Simulation summary

At the HSE06+rVV10 on r2SCAN+rVV10 geometries level, Cs adatom on a free-standing GaS monolayer containing a single top-layer S vacancy (remark: not checked against measurements) shows a crossing barrier from the upper face to the lower face, with the landed adatom as initial state of 5.18 eV and an Eb(bottom→top) through the sheet, referenced to the landing site of 5.16 eV. According to r2SCAN+rVV10, one Cs atom on free-standing pristine monolayer 1T-PtS2 (remark: not checked against measurements) has a penetration barrier through the sheet from the landing site of 8.48 eV. According to HSE06+rVV10 on r2SCAN+rVV10 geometries, one Nb atom on free-standing monolayer 1T-ZrS2 with two S vacancies, one in each face and as close as they can be (remark: not checked against measurements; the empty opening is metastable) has a penetration barrier through the sheet from the landing site of 1.58 eV. According to rev-vdW-DF2 on r2SCAN+rVV10 geometries, Sc adatom on freestanding h-BN (monolayer) with a Stone-Wales bond-rotation defect (remark: not checked against measurements; a trap on the path costs more to leave; from below, a trap on the path costs more to leave; the highest hop lies on one face, not in the crossing) has a crossing barrier from the upper face to the lower face, with the landed adatom as initial state of 3.04 eV and an Eb(bottom→top) through the sheet, referenced to the landing site of 0.39 eV.